DFT results

| Compound | Symmetry | Case | Theory | Calculated minimum vertical band gap [eV] | measured |
|---|---|---|---|---|---|
| Li<sub>2</sub>TiF<sub>6</sub> (lithium hexafluorotitanate) | P4<sub>2</sub>/mnm, No. 136 | (001) slab, film 18.1 angstroms in thickness | HSE06 | 6.713 | - |
| TiO2-II | Pbcn | (010) surface, 11.2 Å film | HSE06 | 4.140 | bulk TiO2 (anatase, I41/amd): smallest direct gap = 3.5 eV |
| MgHgZnS<sub>3</sub> | P3m1, No. 156 | (11-20) slab, film 6.0 angstroms in thickness | HSE06@PBE | 2.991 | - |
| In<sub>3</sub>PAsSb | - | (100) slab, film thickness ca. 9 Å, Miller indices {100} in the underlying tetragonal lattice, Bi substitution at the outermost As positions | PBE | 0.237 | - |
| ferroelectric lithium metaniobate | - | (11-20) slab, film 5.1 angstroms in thickness | PBE | 3.612 | bulk LiNbO3 (R3c): smallest direct gap = 3.9 eV (single crystal, 298 K, direct transition) |
| ZrO<sub>2</sub> (zirconium(IV) oxide) | P4<sub>2</sub>/nmc, No. 137 | (100) slab, film 5.4 angstroms in thickness | HSE06@PBE | 4.496 | ZrO2 (tetragonal, P42/nmc): smallest direct gap = 5.87 eV (film, nanostructure, 5 nm layers in Al2O3 nanolaminate, Al2O3 absorption subtracted, optical transmission and reflection) |
| zinc-blende aluminium antimonide | - | - | HSE06@PBE | 1.964 | smallest direct gap = 2.22 eV (300 K, optical) |
| ordered PbS<sub>0.75</sub>Se<sub>0.25</sub> | R-3m, No. 166 | (10-10) slab, film 3.6 angstroms in thickness | PBEsol | 0.757 | - |
| ordered Ga<sub>0.75</sub>Al<sub>0.25</sub>As | Cm, No. 8 | (010) slab, film 9.9 angstroms in thickness | PBE0@PBE | 2.884 | Ga0.75Al0.25As (alloy, F-43m): band gap = 1.81 eV (film, 300 K, direct, reflectivity) |
| MoSeTe | P6<sub>3</sub>mc, No. 186 | ultrathin sheet, 1-layer-thick film | PBE | 1.347 | - |
| MgO (magnesium monoxide) | - | (110) slab, thickness ≈ 7 Å | HSE06@PBE | 3.506 | - |
| rhombohedral tetraaluminium tricarbide | - | - | HSE06 | 2.938 | - |
| Na<sub>4</sub>H<sub>3</sub>F | P4/mmm, No. 123 | (110) slab, film 12.0 angstroms in thickness | HSE06@PBE | 4.392 | - |
| MgCdSSe | P3m1, No. 156 | (11-20) slab, film 4.2 angstroms in thickness | HSE06@PBE | 3.708 | - |
| KC | Immm, No. 71 | (100) slab, film 7.0 angstroms in thickness | PBE+D3(BJ) | 2.994 | - |
| ordered Ga<sub>0.5</sub>Al<sub>0.5</sub>As | P3m1, No. 156 | (11-20) slab, film 6.0 angstroms in thickness | HSE06@PBE | 1.967 | - |